Simulation summary

a free-standing (001) film of 8 cation layers cut from polar orthorhombic (Pca21) HfO2 (polar axis c, with 2 H2O taken up on each face per 26 Å² cell, faces named by its polarization as cut) was studied in r2SCAN+rVV10 (remark: not checked against measurements; the film left that phase as it relaxed, and what it became depends on the search), where its interlayer spacing between cation layers 7 and 8 (numbered from the positively polarized surface) equals 2.781 Å.

Within B3LYP-D4/C-PCM, the second transition state in the aqueous oxidation of the Si-Si bond of Si(OH)F2-SiH3 (a cluster model of silicon) by HO2⁻ (3 further explicit waters, etchant at 1 mol/L, multistep oxidation; at this point: Si-O forms, Si-Si breaks, O-O breaks and H transfer) is found to have a Si–Si(leaving group) distance of 2.465 Å and a magnitude of the imaginary vibrational frequency of 404 1/cm.

An N atom (in C8H21N2Si; bonded to H, C and Si, and to Ti of the surface; one of 2 alike) of reacted SiH2(NHtBu)2 (split into C8H21N2Si (on Si and Ti) and H (on Si)) on bare C54-TiSi2(001) (coverage 0.64 per nm²) was studied in r2SCAN ΔSCF on r2SCAN+rVV10 geometries (remark: not checked against measurements; the thin slab distorts; the surface is metastable, as it has a lower form; other products may be lower), where its core-level N 1s binding-energy shift (relative to N bonded to H, C and Si in gaseous SiH2(NHtBu)2, after adding the adsorbate-free surface's work function) equals -0.68 eV, its initial-state part of the N 1s shift (relative to N bonded to H, C and Si in gaseous SiH2(NHtBu)2, after adding the adsorbate-free surface's work function) equals 1.76 eV and its final-state (screening) part of the N 1s shift (relative to N bonded to H, C and Si in gaseous SiH2(NHtBu)2, after adding the adsorbate-free surface's work function) equals -2.44 eV.

Within scalar-relativistic MP2, the In + La system (two neutral atoms in free space) (lowest-lying state found, measured from the free-atom dissociation limit) (remark: not checked against measurements) is found to have an interaction potential at an internuclear distance of 1 Å of 299.3 eV, an interaction potential at an internuclear distance of 1.1 Å of 194.0 eV, an interaction potential at an internuclear distance of 1.2 Å of 129.5 eV, an interaction potential at an internuclear distance of 1.3 Å of 88.61 eV, an interaction potential at an internuclear distance of 1.4 Å of 61.47 eV and an interaction potential at an internuclear distance of 1.5 Å of 42.77 eV.

Within r²SCAN, an O atom (bonded to 1 In and 3 Zn; 3.02 Å from the defect) at an O vacancy holding one H (charge +1; as H on metal; the missing O was bonded to 2 In and 2 Zn; nearest metals In at 2.1 Å, Zn at 2.2 Å, In at 2.5 Å, Zn at 2.7 Å and Zn at 2.7 Å) in amorphous oxide of In and Zn in the atomic ratio 1:3 (remark: not checked against measurements; a learned potential made the glass; without the cell's charged background, about 0.2 eV higher per unit of positive charge; with the core hole its sign may differ) is found to have an initial-state contribution to the O 1s binding energy shift from the average over O atoms in the defect-free film of 0.19 eV and an O 1s BE shift (initial state only, same atom, defective minus pristine) of 0.04 eV.

Within ωB97M-V//r2SCAN+rVV10, Mg(EtCp)2 adsorbed on hydroxylated α-Al2O3(0001), with 15.3 bridging OH per nm² (coverage 0.73 per nm², intact) (remark: not checked against measurements; partly dissociated, with a bond stretched by over 18%) is found to have an E_ads (negative for stable adsorption) of -1.23 eV.

Within r2SCAN + SOC, CaCd2 (P63/mmc) (r2SCAN structure) is found to have a ρλ along the a axis at constant λ of 18.7 ×10⁻¹⁶ Ω m², a resistivity–mean free path product for transport along c, constant-λ approximation of 19.1 ×10⁻¹⁶ Ω m² and a resistivity-mean free path product ρλ in the constant-λ approximation (from the orientationally averaged conductivity) of 18.8 ×10⁻¹⁶ Ω m².

the gas-phase reaction Zr(CH3O)(MeCp)2(CH3) → Zr(MeCp)2(CH3) + CH3O was studied in a collision-limit estimate on PBE0-D3(BJ) with Lindemann falloff (remark: not checked against measurements), where its upper-limit log10 k (k in s⁻¹) at 300 °C with 100 Pa of N2 as bath gas equals -17.2.

the gas-phase dissociation GeH2(NH3) → GeH2 + NH3 was studied in PBE0-D3(BJ)//ωB97X-D3(BJ) (remark: not checked against measurements), where its energy required to break the bond at T = 0 K equals 0.98 eV.

V_O defect in the interface region of a-HfO2 on a-InGaZnO4 (6.7 Å into the amorphous InGaZnO4 from interface 2, total charge 0, reaction: the O vacancy + H2 → 2 H on its cations) was studied in HISS (remark: one path at one site in one model; may include a change elsewhere in the stack; the reactants have a lower arrangement; not checked against measurements), where its EIS − E(site⁰) − E(H2, gas) equals 0.70 eV.

An O atom (bonded to 1 In and 3 Zn at 1.99 to 2.20 Å) in amorphous In-Ga-Zn-O (In:Ga:Zn = 2:1:2) (sample 1, generated by quenching, no defect introduced) was studied in LAK on r2SCAN geometries (remark: such values missed their lab check; a learned potential made the glass), where its ¹⁷O quadrupolar coupling constant C_Q equals -1.38 MHz.

Within RPBE on rescaled r2SCAN geometries, F bound to the Al vacancy in cubic AlOs (Pm-3m) (F–Al coordination number 2, V_Al rearranged to V_Os + Os_Al) (remark: not checked against measurements; the lone vacancy reconstructs, with one Os atom moved from its own site to a site of Al) is found to have a binding energy of interstitial fluorine to the vacancy excluding ZPE (positive for attraction) of 3.18 eV and an Eb(F–vacancy) for interstitial F (positive = bound, incl. r²SCAN ZPE) of 3.21 eV.

a short-circuited Ru(0001)/wurtzite AlN(0001)/Ru(0001) capacitor (8 cation planes thick, hcp Ru strained to fit the film, abrupt single-domain model) was studied in RPBE on r2SCAN+rVV10 geometries (remark: the same calculation in HSE06 missed its lab check; sensitive to the k-mesh), where its conduction-band offset from the electrode Fermi level (P away from the interface) equals 2.61 eV, its electron Schottky barrier height with polarization pointing toward the interface equals 2.79 eV, its p-type Schottky barrier with polarisation pointing away from the interface equals 1.73 eV and its hole injection barrier at the electrode to which the polarization points equals 1.55 eV.

Within r²SCAN, Si3N4 (P63/m) (β-Si3N4-type structure, in shear on (01-10) along [2-1-10], other stresses relaxed) (remark: past the peak, where the crystal may have given way) is found to have an E_strain at shear strain γ = 20.6% of 165.7 meV atom⁻¹.

Within optB86b-vdW on r2SCAN geometries, V_Si⁰ in hexagonal tantalum disilicide (P6222) (remark: not checked against measurements) is found to have a formation energy referenced to bulk Si of 1.97 eV.

Within r2SCAN+rVV10, the reaction Si-Si + H2O → Si-OH + H-Si of one molecule with one Si-Si bond in Si52N56H16 model of Si-rich a-SiN:H with 13% hydrogen content (at one 2.6 Å bond picked for a low transition state, with the attacked Si bonded to 2 N and 2 Si, and the leaving Si to 1 N and 3 Si at angles of 109°, 112° and 126° to the bond, at the transition state) (remark: the glass is a bond-switching model) is found to have a partial-Hessian imaginary frequency (remaining host atoms fixed) of 637 1/cm, a Si(attacked)–Si(leaving) distance of 3.08 Å, a d(Si–O) between the attacked atom and the O from the molecule of 1.83 Å, a distance between the O of the molecule and the transferred H of 1.11 Å and a distance of the transferred hydrogen atom from the leaving silicon atom of 1.88 Å.